Computed values

- KAlSiO₄ (I4̄): r2SCAN meta-GGA softest optical mode frequency at q = 0 (negative if unstable) 77.75 cm⁻¹, average high-frequency dielectric constant 2.260, orientationally averaged refractive index in the long-wavelength limit 1.503, double refraction (ne − no) -0.003 [experimental value: KAlSiO4 (kaliophilite): refractive index = 1.532 (at 589 nm, single tabulated index), size of the birefringence = 0.005 (single crystal, at 589 nm)]
- CaLa₂Ir (R3̄m): HSE06 hybrid DFT softest optical mode frequency at q = 0 (negative if unstable) 45.34 cm⁻¹
- KMg₄Bi₃ (R3̄m): HSE06 hybrid DFT softest optical mode frequency at q = 0 (negative if unstable) 36.56 cm⁻¹
- Mg₂Al₂Se₃Te₂ (P3̄m1): r2SCAN+D3(BJ) softest optical mode frequency at q = 0 (negative if unstable) 30.74 cm⁻¹
- Li₂AcGaSe₃S (Cm): PET-OMat-S+D3(BJ) (machine-learned potential) softest optical mode frequency at q = 0 (negative if unstable) 71.90 cm⁻¹
- Ca₂Pb₃Bi₂O₂ (P4̄m2): DFT (PBEsol) softest optical mode frequency at q = 0 (negative if unstable) 35.41 cm⁻¹
- BaMg2AgAu (I4mm): HSE06 hybrid DFT softest optical mode frequency at q = 0 (negative if unstable) 68.24 cm⁻¹
- LiAgO (F-43m): SOGGA softest optical mode frequency at q = 0 (negative if unstable) 90.22 cm⁻¹
- L1₂-ordered Pd₃Ag, (001) biaxial strain, ε∥ = -2.25%, ε⊥ = 0: HSE06 hybrid DFT softest optical mode frequency at q = 0 (negative if unstable) 150.4 cm⁻¹
- 1T-PdSe2 (P-3m1), at 1 GPa: vdW-DF-C09 softest optical mode frequency at q = 0 (negative if unstable) 126.9 cm⁻¹
- TiCoPdGa (I4̄m2), at 4 GPa: HSE06 hybrid DFT softest optical mode frequency at q = 0 (negative if unstable) 149.4 cm⁻¹
- CN (Pnnm), ε_biax = -3% in the (010) plane: PET-OMat-S (machine-learned potential) softest optical mode frequency at q = 0 (negative if unstable) 302.6 cm⁻¹